DFT results

Formula; System; Functional; Remark; Result
Si(111) with one Si-H bond per outermost atom, of which 7.8 per nm² are converted to Si-F; recoil ejection of F from the surface, T = 0 K, cell area A = 1.15 nm², E_recoil = 6.778 eV, outward and ⊥ surface, outermost F bound to 1 surface Si, single trajectory; r²SCAN molecular dynamics; -; "increase in potential energy at t = 6.83 fs 1.76 eV; increase in potential energy at t = 15.28 fs 3.55 eV; increase in potential energy at t = 24.37 fs 4.61 eV; increase in potential energy at t = 38.71 fs 5.49 eV; increase in potential energy at t = 57.13 fs 5.91 eV"
clean (100) surface of tungsten; one impact of a neutral 15 eV He atom, normal impact, aim point at in-plane distances of 1.81 and 1.89 Å from two outermost-layer W atoms, sample at 0 K, depths referenced to the topmost host atom, negative outward; r²SCAN molecular dynamics; one trajectory, not a mean; "increase in potential energy at t = 0.5 fs 0.06 eV; increase in potential energy at t = 2.9 fs 0.19 eV; increase in potential energy at t = 5.4 fs 0.51 eV; increase in potential energy at t = 7.8 fs 1.20 eV; increase in potential energy at t = 10.4 fs 2.75 eV; increase in potential energy at t = 13.2 fs 4.86 eV"
clean (111) surface of platinum; one impact of a neutral 6.8 eV Xe atom, incident angle 45° (0° = normal), undeflected path 1.31 Å from one Pt and 1.61 Å from a second, both in the top layer, sample at 0 K, depths referenced to the topmost host atom, negative outward; r²SCAN molecular dynamics; one trajectory, not a mean; increase in potential energy at t = 392.3 fs 0.81 eV